Crystal & Space group & System & Functional & Result \\
\hline
wurtzite gallium(III) nitride & - & iridium interstitial (Irᵢ), charge 0, spin 1/2, about Cs symmetry, nucleus: Ga with 4 N at 1.88 to 1.96 Å, 3.63 Å from the atom with the most spin, mean of 2 alike & HSE06 & quadrupole coupling eQVzz/h of ⁶⁹Ga -10.4 MHz; field-gradient asymmetry η 0.61; net spin on the atom (in its Voronoi cell) 0.007 electrons; net p spin on the atom (in its PAW sphere) 0.001 electrons; net d spin on the atom (in its PAW sphere) 0.004 electrons \\
β-gallium(III) oxide & No. 12 & osmium-on-gallium substitution (Os_Ga), charge +1, spin 1, on the Ga site with 6 O at a mean 2.00 Å, about Cs symmetry, nucleus: Ga with 6 O at 1.92 to 2.09 Å, 3.11 Å from the atom with the most spin, mean of 2 alike & DD-PBE0 on HSE06 geometries & quadrupole coupling eQVzz/h of ⁶⁹Ga 10.5 MHz; net spin on the atom (in its Voronoi cell) -0.002 electrons \\